Simulation summary

compound; space group; system; method; remark; result
hydroxylated bixbyite Y2O3(111) (3.1 bridging OH nm⁻²) after exchange of 3.1 OH nm⁻² for Cl; -; reaction OH(surface) + 1/2 Cl2(g) → Cl(surface) + 1/2 O2(g) + 1/2 H2(g), 1.94 nm² surface cell; HSE06//r2SCAN+rVV10; not checked against measurements; mean ΔE_rxn from zero up to this coverage 0.91 eV
L12 Ru3Nb; No. 221; -; r2SCAN; not checked against measurements; "total Fermi surface area, summed over both spins 62.8 Å⁻²; average Fermi velocity 6.49 ×10⁵ m/s; N(EF) 1.00 states/(eV atom)"
gaseous MoOBr4; -; name: tetrabromooxomolybdenum; r2SCAN-D4//ωB97X-D3(BJ); not checked against measurements; "vertical ionization energy 9.43 eV; adiabatic ionization energy (rearranged cation) 9.12 eV; EA_vert 3.87 eV; adiabatic electron affinity EA_ad 4.12 eV; anion vertical detachment energy 4.13 eV"
amorphous Si2N2O surface model with NH2, OH and NH groups at respective areal densities of 1.7, 3.4 and 3.4 nm⁻²; -; "MoO2Cl2 adsorbed on a full inhibitor layer of (dimethylamino)trimethylsilane (bound by SiMe3(NMe2) + H* → SiC3H9* + C2H7N; 2.5 per nm²), less one molecule per cell,, 1.18 nm² supercell"; transition-state theory on rev-vdW-DF2//r2SCAN+rVV10; "not checked against measurements; one patch of a glass that a learned potential made; the slab has a lower form; with estimated vibrations"; "Arrhenius activation energy for molecular desorption (400 °C) 0.85 eV; log10 of the first-order rate constant for molecular desorption in s⁻¹ at 250 °C 10.6; log10 of the first-order rate constant for molecular desorption in s⁻¹ at 400 °C 12.5"
copper (Cu); No. 225; strained along the (110) plane normal, no lateral cell relaxation; r2SCAN; past the first instability in r2SCAN; "separation of the neighboring copper atoms pulled apart most under tensile loading to 15% strain 2.906 Å; separation of the neighboring copper atoms pulled apart most under tensile loading to 18% strain 2.982 Å; separation of the neighboring copper atoms pulled apart most under tensile loading to 21% strain 3.057 Å; separation of the neighboring copper atoms pulled apart most under tensile loading to 24% strain 3.133 Å; separation of the neighboring copper atoms pulled apart most under tensile loading to 27% strain 3.209 Å; separation of the neighboring copper atoms pulled apart most under tensile loading to 30% strain 3.285 Å"
F ligand loss on Al/Rh-terminated RhAl(110) (Al(N(CH3)2)F2* → Al(N(CH3)2)F* + F*); -; -; RPBE//rev-vdW-DF2; -; "forward barrier Ea,fwd, referenced to the adsorbed reactant 0.70 eV; apparent activation energy relative to the gas-phase reactant -0.55 eV"
an isolated pair of neutral Ga and Rh atoms; -; lowest electronic state found, relative to the separate atoms; scalar-relativistic r2SCAN; not checked against measurements; "interaction energy at a separation of 0.3 Å 8751.7 eV; interaction energy at a separation of 0.35 Å 5863.4 eV; interaction energy at a separation of 0.4 Å 4068.7 eV; interaction energy at a separation of 0.45 Å 2934.4 eV; interaction energy at a separation of 0.5 Å 2123.3 eV; interaction energy at a separation of 0.6 Å 1108.4 eV"
Cu2O(100) slab with 5.6 bridge-bonded OH per nm² (native Cu oxide model); -; "reaction [C4H12NSi]* + Ru(tmm)(CO)3 → [C4H12NSi]Ru(tmm)(CO)2* + CO (Ru(tmm)(CO)3 = tricarbonyl(trimethylenemethane)ruthenium) at a full inhibitor layer of bis(dimethylamino)dimethylsilane (bound by SiMe2(NMe2)2 + H* → SiC4H12N* + C2H7N; 1.4 per nm²), less one molecule per cell,, 1.43 nm² supercell"; HSE06-D3(BJ)//r2SCAN+rVV10; not checked against measurements; "ΔE_rxn (separated reactants → adsorbed products) 0.60 eV; overall reaction energy, separated reactants to separated products 0.85 eV"